formula  space group  case  functional  remark  result
tetragonal TiTa2O6  #136  -  DFT (r2SCAN)  -  D(E) averaged from about 0.4 eV below to about 0.4 eV above E_F 0.396 states/eV per atom; spin polarization around the Fermi energy 44.03 %; maximum spin magnetic moment on a single atom 0.942 μB
monoclinic W3NbS3Se5  #8  neutral W monovacancy (site 1 of 3), 24-atom supercell  HSE03  doubtful: the cell, or its vacuum, may be too small for this result  D(E) averaged from about 0.4 eV below to about 0.4 eV above E_F 0.290 states/eV per atom
CuAl2-type In2Ag  -  Lu atom occupying an In lattice site, 1/16 substitution  r²SCAN+SOC  -  D(E) averaged from about 0.4 eV below to about 0.4 eV above E_F 0.369 states/eV per atom
FeSi2  P4/mmm  -  DFT (LDA)  -  D(E) averaged from about 0.4 eV below to about 0.4 eV above E_F 0.423 states/eV per atom
CaV3Sb4  Fmmm  -  WC  -  D(E) averaged from about 0.4 eV below to about 0.4 eV above E_F 0.804 states/eV per atom
rhombohedral ordered In0.5Ga0.5Sb  #160  neutral antisite Ga on the In sublattice (site 2 of 2), 32-atom supercell  DFT (LDA)  -  D(E) averaged from about 0.4 eV below to about 0.4 eV above E_F 0.078 states/eV per atom
Sc3ZnN2  P63/mmc  Mg substituting for Zn, 1 in 8  DFT (PBEsol)  -  D(E) averaged from about 0.4 eV below to about 0.4 eV above E_F 0.524 states/eV per atom
TaW3S5Te3  Pm  Se substituting for S (site 2 of 5), 1 in 10  rVV10  -  D(E) averaged from about 0.4 eV below to about 0.4 eV above E_F 0.369 states/eV per atom
monoclinic GaIn2Sb3  #12  -  DFT (r2SCAN)  -  D(E) averaged from about 0.4 eV below to about 0.4 eV above E_F 0.575 states/eV per atom
hexagonal Nb2ZrHfN4  #187  neutral antisite Hf on the Zr sublattice, 32-atom supercell  DFT (r2SCAN)  -  D(E) averaged from about 0.4 eV below to about 0.4 eV above E_F 0.360 states/eV per atom
PbZr2C MAX phase  -  neutral antisite Zr on the Pb sublattice, 32-atom supercell  DFT (LDA)  -  D(E) averaged from about 0.4 eV below to about 0.4 eV above E_F 0.509 states/eV per atom
tetragonal Pt2RuNb  #123  neutral H interstitial, 32-atom supercell  DFT (r2SCAN)  -  D(E) averaged from about 0.4 eV below to about 0.4 eV above E_F 0.547 states/eV per atom
tetragonal AlCuPt2  #139  neutral antisite Pt on the Cu sublattice, 32-atom supercell  M06-SX  -  D(E) averaged from about 0.4 eV below to about 0.4 eV above E_F 0.167 states/eV per atom
cubic GaAgPtMg  #216  In atom occupying a Mg lattice site, 1/8 substitution  DFT (PBEsol)  -  D(E) averaged from about 0.4 eV below to about 0.4 eV above E_F 0.321 states/eV per atom
orthorhombic Ir4Mo11La  #71  two solute atoms near each other  DFT (r2SCAN)  doubtful: the cell's symmetry or starting geometry may have kept it from a lower structure  D(E) averaged from about 0.4 eV below to about 0.4 eV above E_F 1.093 states/eV per atom; E_int of the pair (< 0 for attraction) -0.749 eV
cubic ZnCa3N  #221  P atom occupying a N lattice site, 1/8 substitution  mTASK  -  D(E) averaged from about 0.4 eV below to about 0.4 eV above E_F 0.415 states/eV per atom
tetragonal InPd2La2  #127  neutral La monovacancy, 30-atom supercell  DFT (PBEsol)  -  D(E) averaged from about 0.4 eV below to about 0.4 eV above E_F 0.657 states/eV per atom
monoclinic CoMnTi4  #10  -  DFT (r2SCAN)  -  D(E) averaged from about 0.4 eV below to about 0.4 eV above E_F 1.126 states/eV per atom
Sr2Mg4Sn3Bi  P-4m2  neutral Mg vacancy (site 2 of 3), 30-atom cell  r²SCAN+SOC  doubtful  D(E) averaged from about 0.4 eV below to about 0.4 eV above E_F 0.276 states/eV per atom
trigonal Al5InN5As  #156  neutral N monovacancy (site 2 of 5), 36-atom supercell  DFT (r2SCAN)  -  D(E) averaged from about 0.4 eV below to about 0.4 eV above E_F 0.181 states/eV per atom
tetragonal Zn5Pd4Rh  #123  Cd atom occupying a Zn lattice site (site 1 of 3), 1/20 substitution  vdW-DF3-opt1  -  D(E) averaged from about 0.4 eV below to about 0.4 eV above E_F 0.292 states/eV per atom
tetragonal SnCdS2  #123  -  vdW-DF-C09  -  D(E) averaged from about 0.4 eV below to about 0.4 eV above E_F 0.160 states/eV per atom
SrPd4Ag  F-43m  -  DFT (r2SCAN)  -  D(E) averaged from about 0.4 eV below to about 0.4 eV above E_F 0.570 states/eV per atom
hexagonal CoTiSi  #189  -  DFT (PBEsol)  -  D(E) averaged from about 0.4 eV below to about 0.4 eV above E_F 0.713 states/eV per atom
monoclinic Pd3PtTe8  #12  -  hybrid DFT (HSE06)  -  D(E) averaged from about 0.4 eV below to about 0.4 eV above E_F 0.355 states/eV per atom
Sc2Rh6B  Fm-3m  neutral Rh-on-Sc antisite, 36-atom cell  AM05  -  D(E) averaged from about 0.4 eV below to about 0.4 eV above E_F 0.809 states/eV per atom
Li2NiO6I  R3  Pt substituting for Ni, 1 in 4  DFT (r2SCAN)  doubtful  D(E) averaged from about 0.4 eV below to about 0.4 eV above E_F 0.313 states/eV per atom; spin polarization around the Fermi energy -22.10 %; net spin magnetization integrated over the cell 7.683 μB; maximum spin magnetic moment on a single atom 1.833 μB
Mg3Ru2Ga3  P-62m  Co substituting for Ru, 1 in 6  HISS  -  D(E) averaged from about 0.4 eV below to about 0.4 eV above E_F 0.349 states/eV per atom
tetragonal IrThSi3  #107  -  DFT (r2SCAN)  -  D(E) averaged from about 0.4 eV below to about 0.4 eV above E_F 0.357 states/eV per atom
tetragonal Au4Ni3  #139  neutral Ni monovacancy (13-fold site), 35-atom supercell  DFT (PBEsol)  -  D(E) averaged from about 0.4 eV below to about 0.4 eV above E_F 1.179 states/eV per atom; spin polarization around the Fermi energy -27.08 %; net spin magnetization integrated over the cell 4.475 μB; maximum spin magnetic moment on a single atom 0.556 μB
monoclinic Nb3TaHf3C7  #8  neutral Nb monovacancy (site 3 of 3), 42-atom supercell  DFT (r2SCAN)  -  D(E) averaged from about 0.4 eV below to about 0.4 eV above E_F 0.282 states/eV per atom
tetragonal GaIr5Mg2B2  #127  In atom occupying a Ga lattice site, 1/4 substitution  rev-vdW-DF2  doubtful  D(E) averaged from about 0.4 eV below to about 0.4 eV above E_F 0.305 states/eV per atom